Relaxed structures from a DFT study of interstitial O near the interface of amorphous ZrO2 on amorphous Al2O3

They can include metastable forms and reference structures, such as a clean host or a free molecule. Learned potentials proposed many of the starting structures, and made any amorphous part.

A periodic cell (Al104O317Zr80, charge +1, net moment 1 μB), relaxed in HSE06:
501
Lattice="11 11 0 -11 11 0 0 0 23.5601" pbc="T T T"
O 0.717 4.493 0.103
O 0.731 15.512 0.13
Zr 0.032 6.517 0.168
Zr 0.025 17.54 0.22
Zr 1.126 9.47 0.304
Zr -6.384 13.217 0.429
Zr 4.623 13.224 0.44
Zr 1.111 20.466 0.354
O -1.401 3.053 0.518
O 3.873 5.355 0.499
O -4.001 7.157 0.481
O 6.985 7.194 0.505
O -8.694 11.137 0.52
O 2.312 11.14 0.487
O -1.382 14.062 0.504
O 3.871 16.354 0.496
Zr -2.886 12.804 0.782
Zr 8.089 12.759 0.81
O -1.104 8.135 0.976
Zr -3.042 8.802 0.963
Zr -6.588 9.978 1.025
Zr 4.437 9.992 1.032
Zr 7.949 8.855 1.062
O -1.098 19.149 1.067
O -2.506 10.902 1.323
O 1.358 7.624 1.448
O -6.676 7.715 1.439
O 4.336 7.723 1.438
O 8.505 10.898 1.385
O 1.377 18.633 1.467
O 0.842 1.913 1.637
O -3.566 4.927 1.59
O 0.875 12.923 1.636
O -3.546 15.954 1.575
O -4.76 9.707 1.709
O 6.23 9.764 1.786
Zr -5.619 5.708 1.938
Zr 5.422 5.736 1.922
O -6.649 12.005 1.988
O 4.292 12.013 1.984
O -5.993 14.608 2.031
O 4.99 14.607 2.043
Zr -0.047 3.763 2.134
O -0.791 5.739 2.066
O -0.781 16.733 2.109
O 0.57 9.936 2.212
Zr 0.058 14.785 2.162
O 0.587 20.946 2.289
O -7.826 9.802 2.622
O 3.158 9.791 2.599
O -4.014 12.604 2.642
O 6.909 12.574 2.573
Zr 2.016 11.559 2.741
Zr -8.998 11.575 2.75
Zr -0.343 8.114 2.896
O 1.627 4.255 2.99
O -2.494 8.913 3.041
Zr -0.333 19.148 3.007
O 8.453 8.955 3.116
O 1.653 15.314 3.088
Zr 2.988 7.858 3.225
Zr -3.57 10.704 3.224
Zr 2.966 18.851 3.234
O -4.298 6.683 3.347
O -4.275 17.681 3.343
Zr -2.672 5.334 3.377
O 3.937 6.083 3.355
Zr 7.404 10.745 3.424
Zr -2.607 16.347 3.363
O 3.941 17.073 3.38
O -1.488 3.579 3.6
Zr -5.862 13.333 3.603
Zr 5.156 13.308 3.619
O -1.418 14.526 3.567
O 1.261 6.941 3.934
O 1.222 18.107 4
O 3.266 12.53 4.113
O -7.747 12.591 4.09
O -3.889 14.906 4.124
O 9.006 11.708 4.237
O 6.987 14.946 4.217
O -1.506 6.941 4.304
O -2.075 11.551 4.331
O -1.558 17.984 4.344
Zr 2.651 4.876 4.506
O 6.083 9.593 4.514
O -4.795 9.728 4.507
O -10.044 11.733 4.465
O 0.95 11.682 4.455
Zr 2.735 15.896 4.643
O 0.062 8.999 4.749
O 4.46 14.849 4.737
O -6.545 14.914 4.7
Zr -3.46 7.949 4.871
Zr 7.496 7.905 4.894
O -0.066 20.021 4.91
O -7.449 8.406 5.043
Zr -2.538 13.431 4.96
Zr 8.328 13.504 5.048
O 3.473 8.439 5.053
O 6.444 12.502 5.179
O -4.674 12.894 5.359
Zr 10.374 10.834 5.54
O 1.747 3.389 5.614
Zr -0.599 10.733 5.572
O -3.417 6.02 5.697
Zr 0.197 7.136 5.731
O 8.52 9.584 5.691
O 1.824 14.344 5.651
O -3.395 16.923 5.661
O -2.287 9.341 5.806
Zr -4.844 15.329 5.933
Zr 0.051 18.147 5.944
Zr 2.296 12.341 5.96
Zr -8.686 12.402 5.967
Zr 5.9 15.742 5.998
O 4.663 6.015 6.146
Zr -6.192 9.445 6.149
O 1.839 5.929 6.192
Zr 4.781 9.424 6.165
O -0.91 12.867 6.241
O 1.712 16.889 6.157
O -0.98 1.951 6.279
O -6.861 11.403 6.283
O 4.124 11.386 6.325
O -0.678 16.217 6.281
O -0.7 5.468 6.492
O 4.223 16.889 6.456
O -4.528 8.304 6.584
O -3.193 3.568 6.691
O 6.509 8.296 6.663
O -3.011 14.445 6.656
O 1.258 10.789 6.783
O -9.722 10.882 6.777
Zr 0.77 4.148 7.244
O -6.13 14.261 7.225
O 4.947 14.264 7.213
Zr 0.801 15.114 7.236
O 4.194 5.889 7.34
O 0.872 8.113 7.433
O 1.151 19.084 7.397
Zr -5.294 12.368 7.479
Zr 5.723 12.387 7.483
Zr -2.37 16.326 7.519
Zr -2.5 5.371 7.591
Zr 7.818 9.701 7.583
O -1.125 10.516 7.623
O 9.925 10.478 7.602
O -3.265 11.776 7.573
O 7.772 11.821 7.629
Zr -3.148 9.515 7.67
Zr 2.934 17.874 7.68
O -1.584 18.316 7.674
O 1.641 2.354 7.902
O -7.226 8.725 7.928
O 1.653 13.289 7.906
O -4.406 16.146 7.905
O -4.551 5.318 7.975
O -2.161 7.516 7.993
O 3.701 8.78 7.998
O -5.172 10.299 7.95
O 5.822 10.328 7.95
Zr 2.522 7.13 8.07
Zr -1.564 12.645 8.199
Zr -1.44 1.633 8.257
O -0.937 3.738 8.415
O -0.924 14.754 8.407
Zr 0.754 20.856 8.437
Zr 0.636 10 8.54
O 1.602 16.446 8.54
O 1.559 5.356 8.623
O -7.012 11.974 8.898
O 4.03 11.991 8.95
Zr 5.15 15.228 9.038
Zr -5.837 15.29 8.999
O -4.846 13.433 9.223
O 6.189 13.407 9.242
O 4.132 17.061 9.444
O 0.045 0.768 9.507
O 8.382 9.273 9.488
Zr -6.67 10.024 9.533
O -0.031 11.802 9.503
O -2.389 5.546 9.62
O -2.581 9.504 9.644
Zr 4.311 10.038 9.593
O -2.353 16.599 9.569
O 4.194 6.032 9.731
O 3.289 3.613 9.788
O -8.798 10.404 9.799
O 2.169 10.46 9.844
Zr -8.728 12.761 9.783
Zr 2.275 12.806 9.803
O 3.266 14.647 9.766
Zr -1.51 18.458 9.909
Zr -1.621 7.494 9.998
O 0.084 19.715 10.027
O -2.015 2.191 10.123
O 2.154 7.366 10.078
O 0.021 8.752 10.067
O -2.068 13.225 10.1
O -5.204 8.518 10.174
O 5.791 8.524 10.22
O 2.32 18.405 10.289
Zr 2.256 5.255 10.54
Zr 2.18 16.342 10.486
Zr -1.361 4.084 10.64
O 0.872 14.738 10.647
Zr -1.361 15.079 10.61
O 0.882 3.737 10.688
O -5.209 10.99 10.711
O 5.819 10.951 10.754
O -0.426 6.096 11.141
Zr -6.501 7.286 11.098
Zr -5.409 12.941 11.104
Zr 5.601 12.901 11.115
O -5.337 15.07 11.072
O 5.631 15.053 11.07
O -0.33 17.084 11.095
Zr 4.622 7.267 11.239
Zr 7.324 9.644 11.202
Zr -3.755 9.695 11.252
O 3.598 9.04 11.419
Zr -0.78 0.873 11.456
O -7.318 9.117 11.456
Zr -0.835 11.886 11.455
O -7.313 12.619 11.464
O 3.691 12.629 11.476
O -2.626 7.9 11.646
Zr 1.503 8.951 11.575
O -2.51 18.883 11.605
Zr 1.579 19.954 11.559
O 1.293 1.443 11.768
O 1.281 12.451 11.752
O 8.253 11.35 11.92
O -2.789 11.402 11.966
O -2.73 4.47 12.166
O 3.197 6.03 12.232
O -4.839 6.567 12.225
O -0.812 13.75 12.236
O -2.686 15.49 12.167
O 3.266 16.923 12.203
O -0.807 2.741 12.271
Al -4.45 4.84 12.286
O 6.259 6.552 12.256
O -0.043 10.139 12.293
Al -4.403 15.803 12.302
O -0.028 21.119 12.28
Al 0.89 3.182 12.396
Al 0.893 14.188 12.37
Al -0.246 6.289 12.894
Al -8.265 12.227 12.928
Al 2.722 12.228 12.927
O -4.545 13.146 12.936
O 6.475 13.102 12.925
Al -0.196 17.294 12.865
O 1.105 7.493 13.028
O 1.162 18.47 13.012
Al -3.371 18.375 13.141
O 0.686 4.804 13.238
Al -3.487 7.377 13.16
O -4.077 9.133 13.215
O 6.983 9.107 13.164
O 0.69 15.792 13.224
O -8.88 10.475 13.41
O 2.11 10.476 13.41
Al 8.122 12.347 13.507
Al -2.891 12.38 13.533
O 2.23 2.917 13.555
O 2.209 13.9 13.558
O -1.911 6.345 13.718
O -1.853 17.351 13.709
Al 2.722 6.64 13.848
O -6.758 11.658 13.837
O 4.241 11.654 13.829
O -1.171 11.778 13.849
O 9.828 11.752 13.846
Al 2.762 17.596 13.811
O -4.377 4.626 14.046
Al -2.591 4.565 14.141
O -7.433 8.197 14.149
O 3.568 8.211 14.148
Al -10.675 10.682 14.051
Al 0.316 10.697 14.065
O -4.346 15.637 14.066
Al -2.555 15.586 14.162
Al -7.419 10.025 14.443
Al 3.582 10.035 14.443
Al 5.63 12.531 14.398
Al -5.386 12.561 14.4
O -2.35 2.829 14.45
O -2.334 13.851 14.46
O 4.395 5.886 14.656
O -3.979 11.505 14.731
O 7.036 11.465 14.703
O 4.382 16.868 14.665
Al 6.865 9.694 14.839
Al 1.517 4.093 14.855
O -4.238 7.315 14.924
O 6.798 7.347 14.915
Al -4.162 9.736 14.872
Al 1.522 15.089 14.85
O 0.855 1.209 15.068
Al -0.781 2.127 15.084
O 0.854 12.2 15.09
Al -0.771 13.134 15.097
Al -6.093 7.536 15.193
Al 4.925 7.551 15.193
O 1.944 5.842 15.272
Al -5.584 15.637 15.307
Al 5.403 15.617 15.302
O 1.95 16.834 15.259
O 5.192 9.509 15.437
O -0.199 9.651 15.397
O -0.178 20.653 15.401
O -0.176 3.838 15.502
O -5.828 9.513 15.466
O -0.17 14.846 15.506
O -5.782 13.837 15.569
O 5.227 13.816 15.556
O -2.786 9.185 15.835
O 8.24 9.187 15.83
O -2.577 5.208 15.976
O -7.947 10.803 15.963
O 3.061 10.797 15.967
O -2.562 16.229 15.981
Al -2.799 7.305 16.073
Al -2.782 18.321 16.091
O 2.374 3.193 16.178
Al -8.828 12.339 16.225
Al 2.183 12.336 16.231
O 2.381 14.187 16.177
O -1.028 7.087 16.39
O -1.013 18.095 16.398
Al -1.685 10.428 16.538
Al 9.332 10.428 16.54
O -1.373 12.228 16.493
O 9.631 12.226 16.493
Al -0.778 5.184 16.623
Al -0.759 16.2 16.631
Al 0.04 8.466 16.688
Al 0.059 19.469 16.69
O -6.688 7.35 16.852
O 4.338 7.374 16.85
Al 2.218 6.247 17.012
Al 2.248 17.252 16.997
O -5.154 15.905 17.061
O 5.836 15.875 17.058
Al -6.668 10.31 17.18
Al 4.347 10.306 17.182
O 1.612 7.925 17.347
Al -5.509 13.414 17.334
Al 5.491 13.415 17.328
O 1.623 18.924 17.351
Al -3.378 4.663 17.51
O -5.715 11.739 17.482
O 5.285 11.741 17.46
O -3.767 13.867 17.544
O 7.236 13.851 17.549
Al -3.37 15.683 17.516
O 0.68 5.518 17.57
O 0.7 16.524 17.574
O -3.648 7.134 17.661
Al -2.501 12.672 17.736
Al 8.504 12.66 17.742
O -3.628 18.15 17.676
O -0.662 9.709 17.815
O -2.996 10.996 17.786
O 8.021 10.981 17.8
O -0.645 20.709 17.82
O -8.563 12.54 17.935
O 2.433 12.538 17.941
Al 2.505 3.38 17.968
Al -5.388 7.614 17.986
Al 5.63 7.623 17.991
Al 2.502 14.381 17.969
O -1.446 4.36 18.114
O 3.157 5.183 18.078
O -1.442 15.381 18.119
O 3.159 16.172 18.077
O -5.479 9.338 18.191
O 5.542 9.346 18.195
O -8.038 10.069 18.405
O 2.975 10.067 18.406
Al 4.865 4.981 18.613
O -6.634 14.167 18.564
O 4.365 14.155 18.567
Al 4.864 15.967 18.613
Al 2.119 8.66 18.882
Al 6.889 10.24 18.88
Al -4.136 10.252 18.856
Al 2.113 19.659 18.889
O 1.133 3.552 19.14
O 1.131 14.553 19.146
Al 0.106 5.052 19.244
Al 0.115 16.063 19.249
O -1.873 2.029 19.319
O -3.404 5.111 19.259
O -5.708 6.566 19.335
O 5.303 6.576 19.34
O -1.875 13.045 19.31
O -3.402 16.123 19.267
Al -2.979 6.951 19.423
Al -0.337 10.374 19.425
Al -8.358 11.51 19.44
Al 2.648 11.508 19.444
Al -2.972 17.959 19.448
Al -0.336 21.369 19.436
O -3.332 8.855 19.63
O -1.251 6.823 19.658
O 7.672 8.847 19.672
O -10.177 11.627 19.75
O -1.247 17.834 19.683
Al -2.219 3.809 19.763
O 0.654 8.976 19.838
O 0.826 11.624 19.754
Al -2.216 14.822 19.768
O 0.657 19.975 19.861
O 1.097 6.205 20.249
O 3.009 7.911 20.187
O 3.014 18.913 20.188
O -4.333 11.412 20.261
O 6.676 11.408 20.269
O 1.097 17.213 20.262
Al 0.947 2.307 20.38
Al 0.953 13.306 20.382
O -5.703 15.417 20.423
O 5.301 15.41 20.42
O -8.294 13.006 20.462
O 2.708 13.002 20.467
Al -0.001 7.545 20.616
O -1.586 10.775 20.574
O 9.423 10.762 20.598
Al -7.071 14.218 20.584
Al 3.933 14.213 20.582
O -0.781 4.197 20.739
Al -2.767 12.262 20.687
Al 8.242 12.251 20.705
O -0.786 15.212 20.749
Al 0.001 18.549 20.651
O -7.298 10.645 20.764
O 3.71 10.641 20.767
Al 2.676 6.302 21.037
O -3.226 14.004 21.005
O 7.791 13.997 21.019
Al 2.68 17.306 21.039
Al -5.24 6.046 21.104
Al 5.76 6.049 21.109
O -3.737 6.982 21.12
O -3.728 17.973 21.152
Al -3.784 8.714 21.318
O 2.953 4.529 21.374
Al 7.225 8.705 21.37
Al -7.059 8.905 21.351
Al 3.947 8.9 21.351
Al -5.759 11.286 21.431
Al 5.249 11.284 21.438
O 2.957 15.534 21.368
O -5.365 9.37 21.644
O -5.984 13.219 21.603
O 5.019 13.211 21.596
O 5.639 9.367 21.659
Al -4.656 14.436 21.822
Al 6.347 14.424 21.82
O -6.624 6.932 21.885
O 4.374 6.929 21.881
O 0.417 2.383 22.095
O 0.433 13.406 22.097
O 0.099 8.045 22.322
Al -1.535 10.625 22.328
Al 9.463 10.606 22.354
O 0.088 19.06 22.363
Al -0.68 3.828 22.547
O -4.572 5.038 22.506
O -2.573 12.026 22.472
O 8.417 12.003 22.49
O -4.574 16.045 22.519
O -2.666 9.281 22.554
O 8.335 9.272 22.612
Al -0.665 14.852 22.556
O 2.03 6.385 22.77
O 2.027 17.392 22.77
O -1.602 5.469 22.942
O 3.156 8.876 23.049
O 0.021 10.921 23.038
O -1.591 16.5 22.959
Al 2.506 4.539 23.146
O -7.851 8.885 23.053
Al 2.507 15.547 23.136
O 0.015 21.918 23.076
O -5.932 11.331 23.216
O 5.094 11.338 23.225
O 2.763 13.777 23.448
Al 1.252 1.524 23.471
O 2.753 2.765 23.456
Al -3.27 5.636 23.517
Al 3.547 7.072 23.514
Al 1.273 12.536 23.462
O -4.453 13.688 23.502
O 6.547 13.691 23.5
Al -3.269 16.691 23.505
Al 3.541 18.075 23.514

A periodic cell (Al104O317Zr80), relaxed in HSE06:
501
Lattice="11 11 0 -11 11 0 0 0 23.5601" pbc="T T T"
O 0.73 4.515 0.127
Al 3.31 18.13 0.079
Zr 0.024 6.537 0.183
O 0.727 15.504 0.155
Zr 0.035 17.548 0.194
Zr 1.163 9.502 0.325
Zr -6.372 13.235 0.432
Zr 4.641 13.216 0.415
Zr 1.091 20.462 0.386
O -1.378 3.062 0.535
O 3.883 5.352 0.468
O -4.003 7.185 0.485
O 7.107 7.245 0.491
O 2.315 11.187 0.455
O -1.378 14.066 0.511
O -8.697 11.133 0.578
O 3.762 16.413 0.551
Zr -2.876 12.793 0.785
Zr 8.125 12.762 0.812
O -1.117 8.133 1.011
Zr -3.047 8.835 1.008
Zr -6.578 9.981 1.04
Zr 4.508 9.981 1.01
Zr 8.029 8.919 1.075
O -0.93 19.252 1.073
O 8.611 10.907 1.314
O 1.633 18.568 1.294
O 4.39 7.72 1.392
O -6.647 7.758 1.443
O -2.49 10.91 1.357
O 1.363 7.635 1.462
O -3.569 4.953 1.581
O 0.895 12.955 1.647
O -3.541 15.965 1.58
O 0.875 1.931 1.671
O -4.751 9.761 1.736
O 6.3 9.794 1.803
Zr 5.398 5.719 1.917
Zr -5.631 5.763 1.889
O -6.659 12.04 1.995
O 4.328 12.003 1.962
O -5.981 14.622 2.024
O 4.998 14.614 1.992
O -0.789 5.756 2.083
O -0.775 16.799 2.112
Zr 0.02 3.794 2.184
O 0.57 9.954 2.23
Zr 0.045 14.809 2.178
O 3.124 9.782 2.448
O 0.702 20.859 2.369
O 6.934 12.546 2.546
O -4.022 12.618 2.59
O -7.728 9.835 2.699
Zr 2.035 11.571 2.729
Zr -8.94 11.581 2.773
Zr -0.35 8.133 2.924
O 1.623 4.304 3.106
O -2.502 8.949 3.074
O 8.49 8.956 3.129
O 1.618 15.322 3.141
Zr -0.356 19.127 3.075
Zr 2.965 7.865 3.154
Zr 2.992 18.881 3.25
O 3.897 6.073 3.271
O -4.295 6.698 3.338
Zr -3.576 10.749 3.296
Zr -2.67 5.346 3.358
Zr -2.64 16.334 3.376
O 3.954 17.088 3.376
O -4.296 17.663 3.369
Zr 7.383 10.75 3.541
O -1.473 3.607 3.612
Zr -5.825 13.328 3.603
Zr 5.191 13.316 3.565
O -1.466 14.552 3.566
O 1.232 18.146 3.938
O 1.256 6.983 3.979
O 3.306 12.514 4.092
O -7.711 12.577 4.125
O 9.071 11.74 4.157
O -3.961 14.91 4.182
O 6.983 14.923 4.189
O -1.519 6.963 4.318
O -2.024 11.616 4.297
O -1.572 17.963 4.373
O 6.056 9.503 4.53
O -4.825 9.662 4.491
O -10.018 11.742 4.478
O 0.979 11.699 4.454
Zr 2.739 4.944 4.625
O 4.479 14.839 4.705
O -6.535 14.882 4.697
Zr 2.76 15.909 4.657
O 0.025 9.018 4.789
Zr 7.491 7.92 4.881
Zr -3.468 7.956 4.866
O 3.413 8.625 4.885
Zr -2.603 13.455 5.008
Zr 8.351 13.503 5.005
O -0.121 19.989 4.987
O -7.46 8.365 5.108
O 6.513 12.399 5.069
O -4.597 12.62 5.236
Zr 10.377 10.861 5.52
O 8.449 9.727 5.62
Zr -0.591 10.773 5.568
O 1.802 3.412 5.674
O -3.427 6.012 5.682
O 1.891 14.34 5.686
O -3.389 16.948 5.687
Zr 0.199 7.154 5.763
O -2.337 9.427 5.784
O 4.463 6.002 5.92
Zr 2.357 12.321 5.946
Zr -4.976 15.572 5.944
Zr -8.668 12.41 5.983
Zr 5.915 15.715 5.97
Zr -0.014 18.131 6.023
Zr -6.178 9.442 6.148
O 1.665 16.896 6.134
Zr 4.729 9.228 6.244
O -1.003 1.925 6.274
O 1.849 5.933 6.275
O 4.135 11.332 6.331
O -6.852 11.402 6.313
O -0.943 12.913 6.269
O -0.723 16.166 6.287
O 4.191 16.833 6.442
O -0.691 5.455 6.48
O -4.514 8.3 6.603
O -3.188 3.57 6.651
O 6.609 8.293 6.684
O -3.168 14.463 6.687
O 4.29 7.05 6.838
O 1.275 10.815 6.773
O -9.723 10.893 6.791
O 4.964 14.225 7.177
O -6.106 14.269 7.213
Zr 0.784 15.089 7.219
Zr 0.774 4.166 7.274
Zr -5.24 12.37 7.442
O 1.158 19.085 7.414
O 0.902 8.095 7.45
Zr 5.663 12.327 7.502
Zr -2.419 16.278 7.518
Zr -2.498 5.365 7.57
Zr 7.801 9.736 7.564
O -1.064 10.483 7.63
O 9.904 10.472 7.582
O -3.219 11.764 7.595
O -1.534 18.279 7.648
Zr -3.125 9.517 7.663
O 7.727 11.834 7.659
Zr 2.925 17.873 7.651
O 1.614 2.352 7.93
O -7.198 8.705 7.939
O -5.151 10.315 7.947
O 1.602 13.282 7.932
O -4.53 16.26 7.915
O -4.55 5.299 7.958
Zr 2.615 7.09 8.047
O -2.125 7.518 7.96
O 5.79 10.274 7.973
O 3.473 8.969 8.093
Zr -1.505 12.605 8.234
Zr -1.464 1.627 8.256
O -0.955 3.726 8.402
O -0.955 14.739 8.422
Zr 0.733 20.861 8.431
Zr 0.737 9.961 8.515
O 1.598 16.426 8.518
O 1.474 5.432 8.668
O -6.998 11.98 8.903
O 3.997 12.012 8.944
Zr -5.827 15.219 9.024
Zr 5.141 15.211 9.005
O -4.817 13.397 9.23
O 6.153 13.399 9.247
O 4.127 17.052 9.425
O 0.01 0.74 9.505
O 4.134 6.008 9.522
O 8.361 9.251 9.466
Zr -6.666 10.023 9.515
O -0.014 11.773 9.531
O -2.368 5.555 9.6
O -2.547 9.495 9.648
Zr 4.266 10.093 9.645
O -2.394 16.591 9.551
O 3.265 3.616 9.769
O -8.802 10.4 9.782
Zr -8.72 12.748 9.78
Zr 2.218 12.815 9.825
O 3.268 14.638 9.761
O 2.15 10.511 9.941
Zr -1.529 18.448 9.9
Zr -1.582 7.496 9.977
O 0.068 19.702 10.025
O -2.029 2.193 10.121
O 0.084 8.715 10.054
O -2.063 13.197 10.113
O 2.306 7.382 10.198
O -5.189 8.506 10.166
O 5.744 8.539 10.199
O 2.307 18.388 10.279
Zr 2.222 5.244 10.543
Zr 2.191 16.328 10.463
Zr -1.365 4.078 10.629
O 0.879 14.725 10.649
Zr -1.385 15.072 10.607
O 0.865 3.715 10.677
O -5.211 10.958 10.725
O 5.828 10.984 10.759
O -0.396 6.082 11.129
Zr -6.496 7.275 11.075
Zr 4.514 7.273 11.114
Zr -5.38 12.899 11.123
Zr 5.567 12.927 11.123
O -5.369 15.045 11.072
O 5.629 15.072 11.055
O -0.369 17.068 11.089
Zr 7.296 9.636 11.18
Zr -3.736 9.67 11.244
O -7.321 9.103 11.432
Zr -0.788 0.857 11.452
O 3.619 9.082 11.484
Zr -0.843 11.881 11.469
O -7.294 12.625 11.468
O 3.659 12.619 11.481
Zr 1.575 19.939 11.543
O -2.602 7.879 11.632
Zr 1.519 8.965 11.599
O -2.544 18.867 11.583
O 1.301 1.43 11.754
O 1.247 12.458 11.794
O 8.257 11.329 11.915
O -2.807 11.401 11.971
O -2.734 15.491 12.14
O -2.729 4.468 12.152
O 3.239 5.964 12.226
O -4.832 6.575 12.22
O 6.187 6.569 12.203
O -0.834 13.77 12.235
O 3.268 16.92 12.193
O -0.811 2.724 12.267
Al -4.447 4.848 12.273
O -0.066 10.123 12.305
Al -4.451 15.835 12.284
O -0.026 21.11 12.277
Al 0.886 3.161 12.389
Al 0.873 14.199 12.383
Al -0.23 6.277 12.884
Al -8.259 12.219 12.922
Al 2.702 12.234 12.943
O 6.467 13.101 12.922
Al -0.215 17.293 12.857
O 1.127 7.468 13.024
O -4.551 13.138 12.957
O 1.152 18.463 12.997
O 6.974 9.11 13.147
Al -3.428 18.366 13.109
O 0.693 4.785 13.224
Al -3.467 7.367 13.154
O -4.042 9.124 13.213
O 0.672 15.799 13.23
O -8.879 10.47 13.403
O 2.094 10.476 13.415
Al 8.117 12.338 13.496
Al -2.9 12.379 13.539
O 2.223 2.897 13.554
O 2.202 13.915 13.563
O -1.895 6.329 13.709
O -1.882 17.347 13.689
Al 2.743 6.615 13.835
O -6.758 11.649 13.842
O 4.222 11.663 13.843
O 9.824 11.742 13.845
O -1.176 11.788 13.845
Al 2.764 17.591 13.8
O -4.37 4.635 14.035
Al -10.675 10.674 14.047
O -4.365 15.657 14.047
Al -2.586 4.561 14.134
O -7.439 8.193 14.146
Al 0.304 10.696 14.068
Al -2.578 15.588 14.135
O 3.54 8.205 14.17
O -2.353 2.824 14.44
Al -7.425 10.018 14.441
Al 3.57 10.028 14.442
Al -5.391 12.55 14.42
Al 5.625 12.53 14.401
O -2.346 13.857 14.457
O 4.387 5.891 14.667
O -3.978 11.496 14.739
O 7.031 11.461 14.693
O 4.389 16.873 14.663
Al 1.515 4.078 14.85
Al 6.862 9.689 14.824
O -4.23 7.314 14.924
O 6.784 7.35 14.898
Al -4.156 9.726 14.869
Al 1.521 15.089 14.856
O 0.849 1.2 15.071
Al -0.785 2.119 15.078
O 0.847 12.199 15.095
Al -0.78 13.137 15.1
Al -6.092 7.54 15.193
Al 4.914 7.56 15.191
O 1.943 5.825 15.263
Al -5.586 15.645 15.304
Al 5.414 15.627 15.296
O 1.957 16.831 15.252
O 5.188 9.511 15.426
O -0.211 9.651 15.4
O -0.179 20.646 15.396
O -0.181 3.834 15.495
O -5.826 9.505 15.454
O 5.231 13.832 15.544
O -0.171 14.837 15.505
O -5.785 13.852 15.558
O -2.791 9.183 15.849
O 8.237 9.184 15.817
O -2.578 5.205 15.975
O -7.96 10.786 15.96
O 3.044 10.781 15.968
O -2.571 16.228 15.967
Al -2.807 7.308 16.091
Al -2.785 18.315 16.069
O 2.369 3.183 16.178
Al -8.832 12.327 16.228
Al 2.181 12.329 16.234
O 2.382 14.182 16.178
O -1.033 7.086 16.394
O -1.015 18.09 16.384
Al -1.69 10.424 16.549
Al 9.329 10.424 16.53
O -1.393 12.223 16.49
O 9.626 12.223 16.488
Al -0.779 5.181 16.621
Al -0.766 16.194 16.617
Al 0.038 8.464 16.688
Al 0.057 19.465 16.688
O -6.679 7.361 16.855
O 4.346 7.387 16.854
Al 2.212 6.238 17.002
Al 2.244 17.247 16.994
O -5.151 15.901 17.058
O 5.838 15.876 17.059
Al -6.667 10.312 17.174
Al 4.347 10.305 17.175
O 1.61 7.918 17.341
Al -5.514 13.43 17.322
Al 5.488 13.427 17.316
O 1.622 18.92 17.345
O -5.733 11.757 17.414
O 5.264 11.756 17.411
Al -3.377 4.655 17.507
O 7.235 13.848 17.537
O -3.769 13.861 17.541
Al -3.364 15.673 17.509
O 0.679 5.511 17.568
O 0.698 16.51 17.552
O -3.655 7.144 17.675
Al -2.512 12.662 17.744
Al 8.499 12.656 17.738
O -3.622 18.155 17.665
O -0.657 9.707 17.819
O -2.994 10.983 17.811
O 8.018 10.977 17.791
O -0.647 20.711 17.815
O -8.561 12.534 17.938
O 2.438 12.536 17.943
Al 2.508 3.373 17.969
Al -5.392 7.628 18.003
Al 5.641 7.633 17.989
Al 2.507 14.381 17.969
O -1.441 4.36 18.114
O 3.16 5.183 18.068
O -1.447 15.369 18.103
O 3.168 16.172 18.069
O -5.467 9.356 18.192
O 5.556 9.359 18.195
O -8.031 10.069 18.402
O 2.975 10.062 18.404
Al 4.868 4.987 18.61
O -6.631 14.171 18.565
O 4.374 14.159 18.575
Al 4.873 15.977 18.625
Al 2.118 8.654 18.878
Al -4.114 10.226 18.894
Al 6.916 10.224 18.89
Al 2.121 19.657 18.882
O 1.141 3.548 19.146
O 1.131 14.55 19.138
Al 0.112 5.044 19.247
O -3.405 5.106 19.248
Al 0.117 16.065 19.234
O -1.875 2.037 19.309
O 5.316 6.58 19.333
O -1.878 13.039 19.314
O -3.397 16.119 19.258
O -5.714 6.579 19.354
Al -0.33 10.37 19.431
Al -8.351 11.504 19.449
Al 2.654 11.505 19.443
Al -2.959 17.953 19.435
Al -0.328 21.373 19.434
Al -3.002 6.933 19.45
O -1.271 6.825 19.681
O -3.35 8.826 19.676
O 7.702 8.838 19.674
O -1.231 17.81 19.652
Al -2.213 3.815 19.764
O 0.656 8.968 19.84
O -10.169 11.629 19.758
O 0.831 11.623 19.757
Al -2.21 14.819 19.767
O 0.66 19.975 19.844
O 1.094 6.211 20.241
O 3.018 7.91 20.177
O 1.122 17.223 20.198
O 3.024 18.919 20.177
O -4.335 11.406 20.271
O 6.69 11.414 20.253
Al 0.962 2.308 20.396
Al 0.961 13.308 20.381
O -5.695 15.422 20.424
O 5.308 15.424 20.432
O -8.28 13.005 20.462
O 2.715 13.001 20.465
Al -0.01 7.543 20.626
O -1.588 10.761 20.573
O 9.432 10.775 20.592
Al -7.061 14.221 20.586
Al 3.943 14.213 20.577
Al 0.013 18.538 20.623
O -0.776 4.196 20.746
O 3.732 10.641 20.75
Al -2.765 12.257 20.697
Al 8.25 12.265 20.699
O -0.777 15.213 20.745
O -7.295 10.635 20.769
Al 2.674 6.307 21.03
O -3.216 14.005 21.01
O 7.785 14.014 21.008
Al 2.688 17.308 21.022
Al 5.776 6.052 21.102
O -3.706 17.965 21.14
Al -5.303 6.063 21.164
O -3.762 6.949 21.159
Al 3.966 8.9 21.337
O 2.951 4.534 21.363
Al -3.799 8.683 21.37
Al 7.258 8.694 21.381
Al -7.069 8.881 21.385
Al -5.763 11.278 21.444
Al 5.269 11.283 21.418
O 2.968 15.529 21.354
O 5.664 9.359 21.637
O -5.974 13.226 21.604
O 5.031 13.211 21.586
O -5.373 9.363 21.676
Al -4.645 14.443 21.831
Al 6.352 14.435 21.827
O -6.69 6.948 21.935
O 4.389 6.933 21.863
O 0.438 2.4 22.111
O 0.439 13.413 22.097
O 0.083 8.045 22.33
Al -1.531 10.603 22.329
O 0.06 19.045 22.329
Al 9.483 10.637 22.357
O -2.565 12.011 22.474
O 8.44 12.035 22.471
O -4.562 16.06 22.526
Al -0.671 3.834 22.57
O -4.629 5.04 22.561
O -2.671 9.275 22.58
O 8.372 9.288 22.6
Al -0.663 14.852 22.562
O 1.951 17.351 22.686
O 2.037 6.4 22.761
O -1.605 5.478 22.948
O 3.179 8.886 23.031
O 0.019 10.899 23.042
O -1.576 16.496 22.954
Al 2.505 4.544 23.137
O -7.9 8.919 23.056
Al 2.497 15.558 23.124
O 0.044 21.941 23.071
O -5.936 11.343 23.226
O 5.125 11.328 23.199
O 2.781 13.797 23.434
Al 1.256 1.525 23.5
O 2.76 2.77 23.456
Al -3.279 5.665 23.509
Al 3.567 7.077 23.487
Al 1.296 12.583 23.469
O -4.439 13.695 23.498
O 6.566 13.677 23.488
Al -3.249 16.704 23.511
